DFT results

ZnGeAsP [I212121] (temperature: 900, bands: hse06, doping: 19) was studied in Boltzmann transport at a constant relaxation time (r2SCAN's bands fitted to HSE06's, with spin-orbit coupling), where its Seebeck coefficient at 900 K and a hole concentration of 10¹⁹ cm⁻³ in the constant relaxation time approximation equals 444 μV/K, its hole conductivity effective mass at 900 K and a carrier concentration of 10¹⁹ cm⁻³ equals 0.46 m_0, its hole Fermi-surface complexity factor (carrier density 10¹⁹ cm⁻³, T = 900 K) equals 3.5, its p-type PF_max (900 K, τ = 10 fs) equals 66.7 μW/(cm K²), its p-type PF_max (best axis, 900 K, τ = 10 fs) equals 68.6 μW/(cm K²) and its p-type PF_best/PF_worst at 900 K and the optimal doping for the best axis equals 1.1.